{"compound": "(0001) face of ruthenium with 25% of its hcp hollows filled by oxygen in a 2×2 superstructure", "system": "Cl atom (bonded to Si) of intact adsorbed SiMe2Cl2, 0.99 nm⁻² coverage", "method": "r2SCAN on r2SCAN+rVV10 geometries", "remark": "at best metastable, as a reacted form is lower", "atoms-in-molecules (AIM) charge on Cl in the ground state [e]": -0.76}
{"compound": "p(2×2) asymmetric-dimer reconstruction of clean Si(100)", "system": "Cl atom (bonded to Si of the surface; one of 2 alike) of reacted SOCl2 (split into OS (on Si) and 2 × Cl (on Si)), 0.85 nm⁻² coverage", "method": "r2SCAN on r2SCAN+rVV10 geometries", "remark": "other products may be lower", "atoms-in-molecules (AIM) charge on Cl in the ground state [e]": -0.75, "Bader charge of Cl with the core hole (hole charge included) [e]": -0.02, "core-hole-induced increase in the adsorbate's Bader electron count (overestimates CT)": 0.23, "peak-to-peak variation of the initial-state chlorine 2p3/2 shift among like atoms [eV]": 0.07}
{"compound": "bare a-Al2O3", "system": "Cl atom (in Cl3Hf; bonded to Hf; Cl-Hf 2.30 Å) of reacted HfCl4 (split into Cl3Hf (on Al and O) and Cl (on Al)), 0.90 nm⁻² coverage", "method": "r2SCAN on r2SCAN+rVV10 geometries", "remark": "one small patch, and a learned potential made the glass; other products may be lower", "atoms-in-molecules (AIM) charge on Cl in the ground state [e]": -0.58, "Bader charge of Cl with the core hole (hole charge included) [e]": 0.13, "core-hole-induced increase in the adsorbate's Bader electron count (overestimates CT)": 0.19}
{"compound": "α-cristobalite SiO2(101) with 4.9 Q³ silanols/nm²", "system": "Cl atom (in Cl2HMoOS; bonded to Mo; one of 2 alike) of the adsorbed product of the step O-MoOCl3* + H2S → O-MoOCl2(SH)* + HCl (earlier: MoOCl4 binds at O-H and loses Cl as HCl), 0.61 nm⁻² coverage", "method": "r2SCAN on r2SCAN+rVV10 geometries", "remark": "the product may have lower forms", "atoms-in-molecules (AIM) charge on Cl in the ground state [e]": -0.47, "Bader charge of Cl with the core hole (hole charge included) [e]": 0.11, "core-hole-induced increase in the adsorbate's Bader electron count (overestimates CT)": 0.21, "peak-to-peak variation of the initial-state chlorine 2p3/2 shift among like atoms [eV]": 0.06}
{"compound": "β-Si3N4(0001) with 6.0 NH2 and 6.0 NH per nm²", "system": "Cl atom (in Cl2Hf; bonded to Hf; one of 2 alike) of the adsorbed product of the step N-H* + N-HfCl3* → (N)2HfCl2* + HCl (earlier: HfCl4 binds at N-H and loses Cl as HCl), coverage 0.67 per nm²", "method": "r2SCAN on r2SCAN+rVV10 geometries", "remark": "the product may have lower forms", "atoms-in-molecules (AIM) charge on Cl in the ground state [e]": -0.71, "Bader charge of Cl with the core hole (hole charge included) [e]": 0.05, "core-hole-induced increase in the adsorbate's Bader electron count (overestimates CT)": 0.27, "peak-to-peak variation of the initial-state chlorine 2p3/2 shift among like atoms [eV]": 0.24}
{"compound": "clean NiSi(010) (Pnma setting, b the shortest axis)", "system": "Cl atom (bonded to Ti, and to Ni of the surface) of intact adsorbed TiCl4, 0.89 nm⁻² coverage", "method": "r2SCAN on r2SCAN+rVV10 geometries", "remark": "the thin slab distorts; the surface is metastable, as it has a lower form; may be in another magnetic state; at best metastable, as a reacted form is lower", "atoms-in-molecules (AIM) charge on Cl in the ground state [e]": -0.59, "Bader charge of Cl with the core hole (hole charge included) [e]": -0.04, "core-hole-induced increase in the adsorbate's Bader electron count (overestimates CT)": 0.72}
{"compound": "bare Ir(111)", "system": "Cl atom (bonded to 3 Ir of the surface) of reacted HCl (split into Cl (on Ir) and H (on Ir)), coverage 0.98 per nm²", "method": "r2SCAN on r2SCAN+rVV10 geometries", "remark": "other products may be lower", "atoms-in-molecules (AIM) charge on Cl in the ground state [e]": -0.35, "Bader charge of Cl with the core hole (hole charge included) [e]": 0.01, "core-hole-induced increase in the adsorbate's Bader electron count (overestimates CT)": 0.64}
{"compound": "hydroxylated (-111) face of monoclinic-phase HfO2 bearing 2.3 terminal and 2.3 bridging OH groups per square nanometer", "system": "Cl atom (bonded to Si, and to Hf of the surface; Cl-Si 2.14 Å, Cl-surface Hf 2.99 Å) of intact adsorbed SiCl4, 0.76 nm⁻² coverage", "method": "r2SCAN on r2SCAN+rVV10 geometries", "remark": "at best metastable, as a reacted form is lower", "atoms-in-molecules (AIM) charge on Cl in the ground state [e]": -0.72, "Bader charge of Cl with the core hole (hole charge included) [e]": -0.01, "core-hole-induced increase in the adsorbate's Bader electron count (overestimates CT)": 0.15}
{"compound": "OH-terminated amorphous InGaZnO4 (6.9 OH nm⁻²)", "system": "Cl atom (in Cl4Ta; bonded to Ta; accepting an H bond from O; one of 2 alike) of reacted TaCl5 (split into Cl4Ta (on In and O) and Cl (on Ga)), 0.86 nm⁻² coverage", "method": "r2SCAN on r2SCAN+rVV10 geometries", "remark": "one small patch, and a learned potential made the glass; the surface is metastable, as it has a lower form; other products may be lower", "atoms-in-molecules (AIM) charge on Cl in the ground state [e]": -0.60, "Bader charge of Cl with the core hole (hole charge included) [e]": 0.07, "core-hole-induced increase in the adsorbate's Bader electron count (overestimates CT)": 0.23, "peak-to-peak variation of the initial-state chlorine 2p3/2 shift among like atoms [eV]": 0.12}
{"compound": "Mo(110) (clean surface)", "system": "Cl atom (bonded to 3 Mo of the surface; one of 2 alike) of reacted BCl3 (split into BCl (on Mo) and 2 × Cl (on Mo)), 0.89 nm⁻² coverage", "method": "r2SCAN on r2SCAN+rVV10 geometries", "remark": "other products may be lower", "atoms-in-molecules (AIM) charge on Cl in the ground state [e]": -0.62, "Bader charge of Cl with the core hole (hole charge included) [e]": -0.10, "core-hole-induced increase in the adsorbate's Bader electron count (overestimates CT)": 0.55, "peak-to-peak variation of the initial-state chlorine 2p3/2 shift among like atoms [eV]": 0.08}
{"compound": "Cu(111) (clean surface)", "system": "Cl atom (in Cl3MoO; bonded to Mo, and to 2 Cu of the surface) of the adsorbed product of the step MoOCl4 → MoOCl3* + Cl*, 1.14 nm⁻² coverage", "method": "r2SCAN on r2SCAN+rVV10 geometries", "remark": "may be in another magnetic state; the product may have lower forms", "atoms-in-molecules (AIM) charge on Cl in the ground state [e]": -0.56, "Bader charge of Cl with the core hole (hole charge included) [e]": -0.04, "core-hole-induced increase in the adsorbate's Bader electron count (overestimates CT)": 0.67}